DFT results

reaction Ir(acac)3* → Ir(acac)2* + acac* on Al/Ir-terminated IrAl(110), acac: acetylacetonate / rev-vdW-DF2 (remark: DFT didn't follow the whole path) / Ir-O bond length in the transition state (breaking bond) 2.06 Å / magnitude of the imaginary frequency at the transition state in the rigid-slab approximation 89 cm-1 / Q<sub>ads</sub>^TS (Bader, net) -0.74 e / zero-point energy correction to the forward activation energy -0.04 eV
decomposition of adsorbed Ir(hfac)(CO)<sub>2</sub> to adsorbed Ir(CO)<sub>2</sub> and adsorbed hexafluoroacetylacetonate on Ir(111), hfac: hexafluoroacetylacetonate / rev-vdW-DF2 (remark: DFT didn't follow the whole path) / Ir-O bond length in the transition state (breaking bond) 2.31 Å / magnitude of the imaginary frequency at the transition state in the rigid-slab approximation 73 cm-1 / Q<sub>ads</sub>^TS (Bader, net) -0.76 e / zero-point energy correction to the forward activation energy -0.02 eV